Simulation summary

We ran DFT-HSE06 on a defect pair of a Sr-on-Hf substitution and a Sc-on-Hf substitution in ferroelectric orthorhombic HfO2 (remark: shallow levels aren't counted) and found that its minimum stable defect charge q is -3 e.

We ran DFT-HSE06 on a defect pair of a Ti-on-Si substitution and a P-on-Si substitution in beta-Si3N4 (remark: some electrons of P_Si–Ti_Si(-5) may be the host's own; P_Si–Ti_Si(-5) may not be converged; shallow levels aren't counted) and found that its minimum stable defect charge q is -5 e.